{"compound": "diamond cubic Si", "space_group": "Fd-3m", "system": "S on Si's site next to interstitial F, charge +1, C1 symmetry, local vibrational mode: the only one, mainly a stretch of Si-F", "method": "r2SCAN meta-GGA", "harmonic wavenumber ν̃ [cm^-1]": 826, "ω_harm (64-site cell, 1 k-point) [cm^-1]": 829, "harmonic frequency with one ²⁸Si atom 1.62 Å from the defect's F replaced by ³⁰Si [cm^-1]": 816}
{"compound": "OH-terminated α-cristobalite SiO2(101) with 4.9 single Si-OH groups per nm²", "system": "band of the Si-O stretch of OH bonded to Si (mixed with the motion of the slab's own bonds; one mode per cell) at the reacting site before the step O-SiH2I* + H2O → O-SiH2(OH)* + HI (earlier: SiH2I2 binds at O-H and loses I as HI), 1.6 nm² surface cell", "method": "r²SCAN+rVV10", "remark": "such values missed their lab check in r2SCAN+rVV10", "band position (harmonic approximation) [cm^-1]": 940, "ω_harm (D in place of H) [cm^-1]": 922}